Q: What does r2SCAN give for Sr6MgAg2 (Immm)?
A: The average Bader charge of Sr is 0.97 e, the average Bader charge of Mg is -1.94 e and the average Bader charge of Ag is -1.94 e.

Q: What does r2SCAN give for Al1 Ir2 Ta1 (P4/mmm)?
A: The volume per atom is 14.6 A^3/atom.

Q: What does r2SCAN+rVV10 give for Pt3AlO8 (R-3m)?
A: The imaginary part of the interband dielectric function at 0.5 eV is 9.8, the imaginary part of the interband dielectric function at 0.75 eV is 2.8, the imaginary part of the interband dielectric function at 1 eV is 2.0, the imaginary part of the interband dielectric function at 1.25 eV is 2.3, the imaginary part of the interband dielectric function at 1.5 eV is 2.8 and the imaginary part of the interband dielectric function at 2 eV is 0.62.

Task: estimate the r2SCAN result for MnPd6Sn (P4/mmm).
Answer: minimum Mn–Pd interatomic distance 2.76 Å, closest Pd–Pd contact distance 2.76 Å and minimum Pd–Sn interatomic distance 2.81 Å

Q: What does r2SCAN+U+rVV10 give for C2H7K2NO13V2 (P-1)?
A: The enthalpy of formation is -1.18 eV per atom.

Q: What does r2SCAN give for Ba1 Cu2 Se2 (I4/mmm)?
A: The energy separation ΔE to the next valence band is 0.00 eV.

Task: estimate the r2SCAN+U result for inverse weberite ZnFeF5·2H2O.
Answer: net magnetization 0.00 μ_B/atom

Q: What does r2SCAN give for Fe1 Hf2 Mn1 (Fm-3m)?
A: The enthalpy of formation is -0.05 eV per atom.

Task: estimate the r2SCAN result for Ag2 Cu1 S4 Sn1 (I-4).
Answer: elastic modulus c11 78.5 GPa, elastic modulus c12 61.9 GPa, elastic modulus c13 58.7 GPa, elastic modulus c33 75.4 GPa, elastic modulus c44 23.0 GPa and elastic modulus c66 26.6 GPa

Q: What does r2SCAN give for Ga3 O20 P6 Rb1 (C222_1)?
A: The energy separation ΔE to the next valence band is 0.00 eV.

Task: estimate the r2SCAN result for Al1 Sc5 (Cmmm).
Answer: modulus of elasticity in shear 41.2 GPa, tensile modulus 101 GPa, Poisson's ratio σ 0.23, ρ 3.03 g/cm³, K 62.4 GPa and universal elastic anisotropy (AU) 0.84

Task: estimate the r2SCAN result for Tb2OsB6 (Pbam).
Answer: N_5d(EF) of Tb in states/(eV·Tb atom) 0.15, N_5d(EF) of Os in states/(eV·Os atom) 0.10 and N_2p(EF) of B in states/(eV·B atom) 0.030

Q: What does HSE06 give for Li6UTi2N6 (P-31m)?
A: The calculated Eg (direct) is 0.95 eV.

Task: estimate the r2SCAN result for Ga1 N1 O2 Zn2 (Cmc2_1).
Answer: electric field gradient Vzz at Zn -5.23 ×10²¹ V/m², asymmetry parameter of the electric field gradient at Zn 0.25, absolute value of eQV_zz/h at the zinc nucleus 15.4 MHz, highest ν_NQR(Zn) 4.57 MHz, electric field gradient Vzz at Ga -8.00 ×10²¹ V/m² and asymmetry parameter of the electric field gradient at Ga 0.64

Task: estimate the r2SCAN+rVV10 result for Ag1 Sn1 Te3 Y1 (Cmcm).
Answer: number of electrons in occupied 4d states per Ag atom 9.8, centroid of the occupied Ag 4d PDOS (E_VBM = 0) -4.58 eV, number of electrons in occupied 4d states per Y atom 1.9, number of electrons in occupied 5s states per Sn atom 1.9, centroid of the occupied Sn 5s PDOS (E_VBM = 0) -6.30 eV and number of electrons in occupied 5p states per Sn atom 1.7

Q: What does r2SCAN give for Au1 Ge3 La2 (Imm2)?
A: The enthalpy of formation is -0.88 eV per atom.